Calculated properties

Q: What does PBEsol+D3(BJ) give for Na3Ca3AsSb2 (#189)?
A: The formation energy is -0.9 eV per atom.